Calculated properties

With r2SCAN, we obtain for Pt9CuSb2 in P4/mmm a mean atoms-in-molecules (AIM) charge on Pt of -0.29 e, a mean atoms-in-molecules (AIM) charge on Cu of 0.45 e and a mean atoms-in-molecules (AIM) charge on Sb of 1.08 e.
With r2SCAN, we obtain for Ba3Sr3AgZn2 in P-62m a mean atoms-in-molecules (AIM) charge on Ba of 0.94 e, a mean atoms-in-molecules (AIM) charge on Sr of 1.00 e, a mean atoms-in-molecules (AIM) charge on Ag of -2.22 e and a mean atoms-in-molecules (AIM) charge on Zn of -1.80 e.